Relaxed structures from a DFT study of Hf(MeCp)2 adsorbed on Si-terminated HfSi(210) (axes b < c < a)

They can include metastable forms and reference structures, such as a clean host or a free molecule. Learned potentials proposed many of the starting structures, and made any amorphous part.

A slab (C12H14Hf49Si48, net moment 0.6 μB), relaxed in rev-vdW-DF2 with the first 40 atoms held:
123
Lattice="14.6273 0 0 -0.3528 14.6231 0 0 0 25" pbc="T T F"
Si 0.354 1.42 6
Si 6.852 2.216 6
Si 11.236 5.076 6
Si 3.107 5.872 6
Si 7.491 8.732 6
Si 13.99 9.527 6
Si 3.746 12.387 6
Si 10.244 13.183 6
Hf 12.425 0.544 6.156
Hf 2.293 3.295 6.156
Hf 8.68 4.2 6.156
Hf 13.176 6.951 6.156
Hf 4.935 7.856 6.156
Hf 9.431 10.607 6.156
Hf 1.19 11.512 6.156
Hf 5.686 14.262 6.156
Hf 9.094 0.878 6.669
Hf 13.59 3.629 6.669
Hf 5.349 4.534 6.669
Hf 9.845 7.285 6.669
Hf 1.604 8.19 6.669
Hf 6.1 10.94 6.669
Hf 12.486 11.846 6.669
Hf 2.355 14.596 6.669
Si 4.535 1.957 6.825
Si 11.034 2.753 6.825
Si 0.79 5.613 6.825
Si 7.289 6.409 6.825
Si 11.673 9.269 6.825
Si 3.543 10.065 6.825
Si 7.928 12.925 6.825
Si -0.201 13.721 6.825
Si 4.901 0.217 8.543
Si 9.285 3.077 8.543
Si 1.156 3.873 8.543
Si 5.54 6.732 8.543
Si 12.038 7.528 8.543
Si 1.795 10.388 8.543
Si 8.293 11.184 8.543
Si 12.677 14.044 8.543
Hf 0.351 1.283 8.758
Hf 6.713 2.211 8.76
Hf 11.238 4.938 8.755
Hf 2.97 5.865 8.755
Hf 7.492 8.594 8.754
Hf 13.856 9.52 8.759
Hf 3.743 12.251 8.759
Hf 10.107 13.177 8.761
Hf 11.656 1.623 9.246
Hf 3.388 2.55 9.233
Hf 14.272 6.209 9.247
Hf 4.16 8.94 9.238
Hf 10.525 9.863 9.247
Hf 0.421 12.589 9.245
Si 13.508 3.585 9.348
Hf 7.912 5.282 9.266
Hf 6.782 13.524 9.251
Si 2.272 14.553 9.35
Si 9.053 0.797 9.352
Si 5.307 4.45 9.366
Si 9.764 7.243 9.363
Si 1.566 8.105 9.355
Si 6.017 10.899 9.351
Si 12.446 11.761 9.351
Hf 4.806 0.226 11.184
Hf 9.323 2.974 11.176
Hf 1.06 3.872 11.184
Hf 5.54 6.632 11.214
Hf 11.964 7.54 11.186
Hf 1.797 10.303 11.184
Hf 8.198 11.195 11.184
Hf 12.682 13.95 11.188
Si 3.62 4.729 11.329
Si 10.145 5.582 11.317
Si 6.335 9.232 11.311
Si 7.371 1.101 11.351
Si 13.833 1.913 11.361
Si -0.102 8.391 11.366
Si 10.769 12.045 11.365
Si 2.598 12.89 11.366
Hf 1.488 0.589 11.619
Hf 12.395 4.244 11.625
Hf 2.265 6.993 11.631
Hf 13.139 10.646 11.622
Hf 4.885 11.57 11.62
Hf 9.39 14.304 11.622
Hf 6.005 3.383 11.699
Hf 8.603 7.9 11.673
Si 3.383 2.402 12.019
Si 7.857 5.272 12.016
Si 4.01 8.973 12.037
Si 10.559 9.714 12.043
Si 11.517 1.633 12.066
Si 14.301 6.063 12.068
Si 0.272 12.608 12.06
Si 6.804 13.385 12.067
H 5.795 2.485 13.674
H 8.54 8.78 13.668
H 8.531 2.345 14.142
C 5.947 3.394 14.307
Hf 6.74 5.838 14.331
H 10.421 6.455 14.261
C 8 8.05 14.318
H 5.94 8.941 14.296
H 3.883 4.279 14.364
C 4.864 4.178 14.824
C 6.675 8.311 14.79
C 8.314 2.676 15.169
C 7.042 3.46 15.234
C 10.117 6.82 15.255
C 8.679 7.233 15.284
H 9.177 3.257 15.529
H 10.766 7.68 15.491
H 8.236 1.772 15.797
C 5.294 4.75 16.038
H 10.319 6.031 15.993
C 6.524 7.647 16.026
C 6.625 4.293 16.296
C 7.76 6.997 16.329
H 4.699 5.392 16.682
H 5.635 7.666 16.652
H 7.206 4.489 17.191
H 7.988 6.45 17.239

A slab (C12H14Hf49Si48), relaxed in rev-vdW-DF2 with the first 40 atoms held:
123
Lattice="14.6273 0 0 -0.3528 14.6231 0 0 0 25" pbc="T T F"
Si 0.354 1.42 6
Si 6.852 2.216 6
Si 11.236 5.076 6
Si 3.107 5.872 6
Si 7.491 8.732 6
Si 13.99 9.527 6
Si 3.746 12.387 6
Si 10.244 13.183 6
Hf 12.425 0.544 6.156
Hf 2.293 3.295 6.156
Hf 8.68 4.2 6.156
Hf 13.176 6.951 6.156
Hf 4.935 7.856 6.156
Hf 9.431 10.607 6.156
Hf 1.19 11.512 6.156
Hf 5.686 14.262 6.156
Hf 9.094 0.878 6.669
Hf 13.59 3.629 6.669
Hf 5.349 4.534 6.669
Hf 9.845 7.285 6.669
Hf 1.604 8.19 6.669
Hf 6.1 10.94 6.669
Hf 12.486 11.846 6.669
Hf 2.355 14.596 6.669
Si 4.535 1.957 6.825
Si 11.034 2.753 6.825
Si 0.79 5.613 6.825
Si 7.289 6.409 6.825
Si 11.673 9.269 6.825
Si 3.543 10.065 6.825
Si 7.928 12.925 6.825
Si -0.201 13.721 6.825
Si 4.901 0.217 8.543
Si 9.285 3.077 8.543
Si 1.156 3.873 8.543
Si 5.54 6.732 8.543
Si 12.038 7.528 8.543
Si 1.795 10.388 8.543
Si 8.293 11.184 8.543
Si 12.677 14.044 8.543
Hf 0.346 1.276 8.786
Hf 6.715 2.208 8.76
Hf 11.228 4.943 8.752
Hf 2.976 5.856 8.76
Hf 7.491 8.593 8.763
Hf 13.855 9.519 8.752
Hf 3.74 12.256 8.76
Hf 10.107 13.183 8.75
Hf 7.914 5.278 9.244
Hf 14.27 6.215 9.21
Hf 4.172 8.932 9.243
Hf 10.532 9.862 9.242
Hf 0.429 12.587 9.222
Hf 6.782 13.52 9.249
Hf 11.655 1.633 9.268
Hf 3.394 2.554 9.256
Si 1.574 8.101 9.337
Si 12.451 11.763 9.345
Si 9.05 0.794 9.36
Si 13.503 3.593 9.354
Si 5.313 4.449 9.353
Si 9.766 7.241 9.355
Si 6.016 10.898 9.35
Si 2.267 14.566 9.383
Hf 4.819 0.215 11.195
Hf 9.259 3.005 11.18
Hf 1.066 3.849 11.19
Hf 5.546 6.636 11.188
Hf 11.956 7.536 11.181
Hf 1.822 10.289 11.173
Hf 8.195 11.176 11.183
Si 13.828 1.898 11.282
Si -0.091 8.397 11.334
Si 10.762 12.02 11.283
Hf 12.683 13.936 11.26
Si 7.378 1.071 11.364
Si 3.634 4.724 11.374
Si 10.109 5.571 11.371
Si 6.345 9.221 11.367
Si 2.615 12.889 11.356
Hf 6 3.331 11.624
Hf 2.27 6.993 11.609
Hf 8.637 7.904 11.629
Hf 13.136 10.621 11.598
Hf 4.891 11.55 11.626
Hf 9.365 14.264 11.64
Hf 1.468 0.585 11.697
Hf 12.401 4.226 11.675
Si 14.325 6.095 11.947
Si 0.322 12.541 11.983
Si 11.439 1.666 12.072
Si 3.423 2.388 12.067
Si 7.767 5.296 12.059
Si 4.028 8.946 12.066
Si 10.553 9.716 12.065
Si 6.793 13.356 12.068
H 12.528 12.997 13.282
H 12.677 5.036 13.699
H 9.897 13.183 13.735
H 9.866 0.342 14
Hf 13.292 1.633 14.045
H 0.625 4.243 13.984
C 12.582 13.791 14.058
C 13.013 4.118 14.24
C 9.999 14.055 14.423
H 10.23 3.788 14.498
C 14.394 3.872 14.541
H 0.13 13.705 14.616
C 13.751 14.043 14.849
C 11.438 14.279 14.769
C 12.217 3.552 15.303
H 9.404 13.788 15.31
C 10.74 3.722 15.471
C 14.452 3.135 15.739
C 13.686 0.096 16.013
C 12.27 0.249 15.956
H 10.294 2.89 16.036
H 10.52 4.652 16.023
H 0.734 2.777 16.217
C 13.124 2.993 16.23
H 11.639 0.703 16.717
H 14.333 0.433 16.819
H 12.849 2.52 17.169

A slab (C12H14Hf49Si48), relaxed in rev-vdW-DF2 with the first 40 atoms held:
123
Lattice="14.6273 0 0 -0.3528 14.6231 0 0 0 25" pbc="T T F"
Si 0.354 1.42 6
Si 6.852 2.216 6
Si 11.236 5.076 6
Si 3.107 5.872 6
Si 7.491 8.732 6
Si 13.99 9.527 6
Si 3.746 12.387 6
Si 10.244 13.183 6
Hf 12.425 0.544 6.156
Hf 2.293 3.295 6.156
Hf 8.68 4.2 6.156
Hf 13.176 6.951 6.156
Hf 4.935 7.856 6.156
Hf 9.431 10.607 6.156
Hf 1.19 11.512 6.156
Hf 5.686 14.262 6.156
Hf 9.094 0.878 6.669
Hf 13.59 3.629 6.669
Hf 5.349 4.534 6.669
Hf 9.845 7.285 6.669
Hf 1.604 8.19 6.669
Hf 6.1 10.94 6.669
Hf 12.486 11.846 6.669
Hf 2.355 14.596 6.669
Si 4.535 1.957 6.825
Si 11.034 2.753 6.825
Si 0.79 5.613 6.825
Si 7.289 6.409 6.825
Si 11.673 9.269 6.825
Si 3.543 10.065 6.825
Si 7.928 12.925 6.825
Si -0.201 13.721 6.825
Si 4.901 0.217 8.543
Si 9.285 3.077 8.543
Si 1.156 3.873 8.543
Si 5.54 6.732 8.543
Si 12.038 7.528 8.543
Si 1.795 10.388 8.543
Si 8.293 11.184 8.543
Si 12.677 14.044 8.543
Hf 2.975 5.859 8.75
Hf 0.348 1.284 8.751
Hf 6.72 2.202 8.757
Hf 11.234 4.938 8.762
Hf 7.484 8.602 8.765
Hf 13.853 9.518 8.766
Hf 3.75 12.249 8.765
Hf 10.11 13.175 8.759
Hf 11.656 1.621 9.242
Hf 3.391 2.555 9.223
Hf 7.918 5.276 9.242
Hf 14.274 6.207 9.247
Hf 4.172 8.93 9.203
Hf 10.526 9.864 9.25
Si 5.319 4.445 9.339
Si 1.564 8.101 9.344
Hf 0.423 12.599 9.273
Hf 6.783 13.518 9.257
Si 2.273 14.562 9.348
Si 9.057 0.79 9.351
Si 13.509 3.584 9.352
Si 9.763 7.244 9.354
Si 6.011 10.905 9.391
Si 12.449 11.759 9.354
Hf 4.801 0.188 11.217
Hf 9.292 2.98 11.188
Hf 1.074 3.877 11.18
Hf 5.564 6.638 11.17
Hf 11.944 7.524 11.191
Hf 1.798 10.286 11.199
Hf 8.207 11.184 11.198
Si 2.556 12.87 11.232
Hf 12.679 13.952 11.185
Si 3.653 4.742 11.342
Si 7.378 1.064 11.363
Si 13.84 1.918 11.351
Si 10.089 5.569 11.368
Si -0.113 8.384 11.371
Si 6.349 9.244 11.363
Si 10.772 12.04 11.361
Hf 1.506 0.598 11.65
Hf 6.014 3.334 11.608
Hf 12.378 4.246 11.625
Hf 2.244 6.967 11.603
Hf 8.631 7.901 11.627
Hf 13.113 10.621 11.621
Hf 9.393 14.296 11.623
Hf 4.836 11.599 11.716
Si 4.045 8.869 11.932
Si 3.454 2.429 11.973
Si 11.516 1.631 12.057
Si 7.773 5.291 12.063
Si 14.294 6.051 12.062
Si 10.545 9.708 12.071
Si 6.828 13.359 12.064
Si 0.25 12.573 12.162
H 1.28 1.589 13.547
H 2.204 9.838 13.685
H 4.766 10.719 13.741
Hf 2.259 13.107 14.015
C 1.603 0.695 14.152
C 2.605 10.619 14.337
C 3.913 11.195 14.272
H 13.914 14.312 14.585
H 3.678 1.376 14.716
C 0.312 14.515 14.888
C 2.801 0.78 14.957
H 5.885 13.119 14.969
C 4.108 11.998 15.443
C 1.965 11.111 15.497
H 0.965 10.847 15.831
C 5.377 12.681 15.841
C 2.574 0.045 16.133
C 0.901 14.118 16.103
C 2.92 11.905 16.198
H 6.073 11.958 16.3
H 5.195 13.478 16.575
H 14.04 12.723 16.79
H 2.937 14.554 16.944
H 2.773 12.358 17.172
C 0.187 13.389 17.196
H 0.857 12.794 17.831
H -0.318 14.115 17.854

A slab (C12H14Hf49Si48), relaxed in rev-vdW-DF2 with the first 40 atoms held:
123
Lattice="14.6273 0 0 -0.3528 14.6231 0 0 0 25" pbc="T T F"
Si 0.354 1.42 6
Si 6.852 2.216 6
Si 11.236 5.076 6
Si 3.107 5.872 6
Si 7.491 8.732 6
Si 13.99 9.527 6
Si 3.746 12.387 6
Si 10.244 13.183 6
Hf 12.425 0.544 6.156
Hf 2.293 3.295 6.156
Hf 8.68 4.2 6.156
Hf 13.176 6.951 6.156
Hf 4.935 7.856 6.156
Hf 9.431 10.607 6.156
Hf 1.19 11.512 6.156
Hf 5.686 14.262 6.156
Hf 9.094 0.878 6.669
Hf 13.59 3.629 6.669
Hf 5.349 4.534 6.669
Hf 9.845 7.285 6.669
Hf 1.604 8.19 6.669
Hf 6.1 10.94 6.669
Hf 12.486 11.846 6.669
Hf 2.355 14.596 6.669
Si 4.535 1.957 6.825
Si 11.034 2.753 6.825
Si 0.79 5.613 6.825
Si 7.289 6.409 6.825
Si 11.673 9.269 6.825
Si 3.543 10.065 6.825
Si 7.928 12.925 6.825
Si -0.201 13.721 6.825
Si 4.901 0.217 8.543
Si 9.285 3.077 8.543
Si 1.156 3.873 8.543
Si 5.54 6.732 8.543
Si 12.038 7.528 8.543
Si 1.795 10.388 8.543
Si 8.293 11.184 8.543
Si 12.677 14.044 8.543
Hf 6.72 2.203 8.748
Hf 0.351 1.282 8.761
Hf 11.23 4.947 8.765
Hf 2.971 5.862 8.768
Hf 7.493 8.593 8.766
Hf 13.855 9.519 8.76
Hf 3.74 12.251 8.751
Hf 10.112 13.168 8.758
Hf 11.663 1.621 9.242
Hf 3.392 2.551 9.247
Hf 7.918 5.274 9.197
Hf 0.422 12.588 9.24
Hf 6.783 13.525 9.216
Si 9.065 0.789 9.338
Si 5.31 4.446 9.344
Hf 14.271 6.208 9.25
Hf 4.168 8.945 9.276
Hf 10.528 9.862 9.259
Si 6.015 10.911 9.349
Si 13.508 3.588 9.354
Si 9.755 7.252 9.395
Si 1.567 8.104 9.355
Si 12.449 11.757 9.351
Si 2.273 14.553 9.351
Hf 4.819 0.222 11.178
Hf 9.311 2.981 11.168
Hf 1.063 3.868 11.191
Hf 5.546 6.629 11.205
Hf 11.954 7.528 11.199
Si 6.303 9.212 11.223
Hf 1.799 10.296 11.189
Hf 8.19 11.153 11.219
Hf 12.681 13.948 11.187
Si 7.399 1.087 11.339
Si 2.605 12.885 11.342
Si 13.834 1.913 11.368
Si 3.634 4.728 11.372
Si 10.098 5.588 11.362
Si -0.109 8.385 11.363
Si 10.769 12.031 11.364
Hf 1.495 0.589 11.624
Hf 5.988 3.307 11.601
Hf 12.378 4.244 11.628
Hf 2.233 6.965 11.622
Hf 13.137 10.641 11.623
Hf 9.405 14.301 11.607
Hf 8.58 7.94 11.727
Hf 4.897 11.562 11.657
Si 7.795 5.202 11.915
Si 0.274 12.605 12.047
Si 6.838 13.398 11.961
Si 11.519 1.634 12.064
Si 3.411 2.394 12.062
Si 14.292 6.053 12.071
Si 10.575 9.701 12.068
Si 3.999 8.92 12.163
H 5.923 6.139 13.611
H 4.601 12.524 13.617
H 8.498 6.982 13.719
Hf 6.039 9.373 14
H 2.3 11.011 13.952
C 5 11.676 14.226
C 6.324 6.91 14.278
C 7.647 7.462 14.253
H 7.135 12.343 14.507
C 6.298 11.741 14.85
C 2.669 10.694 14.94
H 9.563 9.438 15.096
H 2.353 9.655 15.111
C 4.149 10.861 15.051
C 5.684 7.364 15.455
C 7.849 8.187 15.474
H 2.167 11.331 15.689
H 4.672 7.113 15.764
C 9.133 8.822 15.901
C 6.256 10.941 16
H 9.878 8.048 16.148
C 4.943 10.39 16.113
C 6.651 8.09 16.208
H 7.082 10.786 16.688
H 8.998 9.45 16.792
H 4.582 9.746 16.912
H 6.493 8.523 17.192
